Calculated properties

Q: What does transition-state theory on r²SCAN+rVV10 give for the etch step (*Si)(*SiH)2SiH + CF3(g) → (*Si)(*SiH)2Si• + CHF3(g) (CF3• taking H) on (110) surface of silicon with every outermost atom terminated by a single hydrogen atom (1.25 nm² surface cell) (remark: this method missed its lab check on barriers; semilocal DFT tends to lower or remove radicals' barriers)?
A: The log₁₀[r(1 Torr, 25 °C)/s⁻¹] for reaction from the gas phase (r per free site) is 4.1, the log₁₀[r(1 Torr, 250 °C)/s⁻¹] for reaction from the gas phase (r per free site) is 3.4 and the log₁₀[r(1 Torr, 600 °C)/s⁻¹] for reaction from the gas phase (r per free site) is 3.2.

Q: What does RPBE//rev-vdW-DF2 give for breakup of surface-bound Si$_{2}$ into 2 adsorbed Si on RuAl(100) terminated by Al (remark: not checked against measurements)?
A: The reaction energy at infinite separation of the adsorbed species is -0.02 eV.

Task: estimate the r²SCAN with HSE06 band edges result for Fe at the Ga position (Fe$_{\mathrm{Ga}}$) in rhombohedral ZnInGaO$_{4}$ [R3m, rhombohedral] (remark: this method missed its lab check).
Answer: most positive stable charge state 1 e and lowest stable charge state q 0.00 e

Q: What does PBEsol + Landauer transport give for L12 Al$_{3}$Sc Σ5 (210)[001] STGB containing W substituted for Al (2.68 at/nm² of solute) (remark: the same calculation in r2SCAN missed its lab check on pure metals' clean boundaries; may not be converged)?
A: The RA_doped − RA_clean is 1.28 fΩ m², the specific resistance is 2.76 fΩ m², the average probability of electron reflection is 61.5 % and the Landauer conductance per unit area is 0.2230 ×10¹⁵ S/m².

Q: What does HSE06 on r²SCAN+rVV10 geometries give for a 5-layer stack of WS2 in AbA CaC BcB CaC AcA stacking (site letters run upward through the stack, cations lowercase and anions uppercase) (remark: not checked against measurements)?
A: The calculated band gap is 1.68 eV.

Task: estimate the rev-vdW-DF2 result for the reaction NbH3Cp2* → NbH2Cp2* + H* on Si-terminated NbSi2(10-12) (remark: this method missed its lab check; the surface itself rearranges).
Answer: energy barrier for the surface reaction from the adsorbed initial state 0.28 eV and transition-state level on the energy profile, with the gas-phase reactant as zero -1.22 eV

Task: estimate the ωB97M(2)//PBE0-D3(BJ) result for the gas-phase reaction AlH2(OtBu) → AlH(OtBu) + H (remark: not checked against measurements).
Answer: BDE at 298 K 354.8 kJ/mol

Q: What does ωB97M-V//ωB97X-D3(BJ) give for gaseous HfCl(OtBu) (name: (tert-butoxo)chlorohafnium) (remark: not checked against measurements; the spin-orbit correction may lower a closed shell slightly too much)?
A: The adiabatic electron affinity (EA_a) is 0.67 eV.

Q: What does ωB97X-D3(BJ) give for gaseous Ta(O)H (name: hydridooxotantalum) (remark: a ground state's spin is unsure)?
A: The stockholder (Hirshfeld) charge on Ta is 0.54 e, the stockholder (Hirshfeld) charge on O is -0.39 e, the stockholder (Hirshfeld) charge on H is -0.15 e, the Ta Hirshfeld spin population is 1.98, the O Hirshfeld spin population is -0.02 and the H Hirshfeld spin population is 0.04.

Q: What does transition-state theory on r²SCAN+rVV10 give for MoO2Cl2 adsorbed on a full inhibitor layer of butanal (bound by butanal + H* → C4H9O*; 3.0 per nm²), less one molecule per cell, on hydroxylated monoclinic ZrO$_{2}$($\bar{1}$11) with 4.5 bridging OH nm⁻² (1.33 nm² supercell) (remark: not checked against measurements; with estimated vibrations)?
A: The Arrhenius activation energy of molecular desorption at 400 °C is 2.16 eV, the log10 of the attempt frequency for molecular desorption in s⁻¹ at 400 °C is 18.7, the common logarithm of k$_{des}$ in s⁻¹ for the molecularly adsorbed species leaving intact at 250 °C is -2.1, the common logarithm of k$_{des}$ in s⁻¹ for the molecularly adsorbed species leaving intact at 400 °C is 2.5 and the common logarithm of k$_{des}$ in s⁻¹ for the molecularly adsorbed species leaving intact at 550 °C is 5.5.

Q: What does HSE06 on r²SCAN+rVV10 geometries give for the tetragonal (P42/nmc) phase of ZrO$_{2}$ doped with Co on 9.38% of cation sites, with 4.69% of the O sites vacant for charge compensation (unstressed, disorder represented by a single Zr$_{29}$Co$_{3}$O$_{61}$ quasirandom cell) (remark: not checked against measurements)?
A: The E$_{HOMO}$ − E$_{HOMO}$(polar Pca2_1 phase), anion-aligned is 0.01 eV and the lowest unoccupied level relative to that of the polar Pca21 phase, aligned at the anions is 0.03 eV.

Task: estimate the B2GP-PLYP-D3(BJ)//ωB97X-D3(BJ) result for dissociative electron attachment to gas-phase BHBr$_{2}$ yielding BBr$_{2}$⁻ + H (remark: not checked against measurements).
Answer: E$_{th}$ (thermochemical, 0 K) 2.83 eV

Task: estimate the DFT-r2SCAN result for a Zr atom (bonded to 7 O at 2.01 to 2.52 Å; 5.4 Å into the monoclinic ZrO2(010) from the electrode's outer plane) in a stack of monoclinic ZrO$_{2}$(010) sandwiched between TiN(001) electrodes (remark: one small model of the interface; the stack has a lower, rebuilt form; the stack's own moments are left out).
Answer: ground-state QTAIM charge of Zr 2.64 e

Q: What does DD-PBE0 on HSE06 geometries give for a vacancy of Y in cubic Y2O3 [Ia-3] (charge 0, spin 1/2, on the Y site with 6 O at a mean 2.28 Å, about C2 symmetry, nucleus: Y with 6 O at 2.16 to 2.57 Å, 2.57 Å from the atom with the most spin, mean of 2 alike)?
A: The Voronoi spin population of the atom is -0.001 electrons.

Task: estimate the r²SCAN-D4//ωB97X-D3(BJ) result for the homogeneous gas-phase silylation step Zn(C$_{2}$H$_{5}$)$_{2}$ + SiH$_{2}$Cl$_{2}$ → Zn(SiHCl$_{2}$)(C$_{2}$H$_{5}$) + C$_{2}$H$_{6}$ (remark: not checked against measurements).
Answer: enthalpy of reaction at 298 K -50.8 kJ/mol

Q: What does ωB97M-V/SMD//B3LYP-D4 give for aqueous [Ga(OH)3-NH2]⁻ (reactant state, dash marks the bond to be attacked) (remark: continuum solvation is poor at so high a charge)?
A: The Wiberg bond order (WBO) of the gallium–nitrogen bond to the leaving group is 0.75, the IAO atomic charge at the Ga centre is 1.28 e, the IAO charge on the leaving N is -1.07 e, the HOMO energy level (E$_{HOMO}$) is -9.081 eV and the E(LUMO) (may correspond to a diffuse state) is 0.634 eV.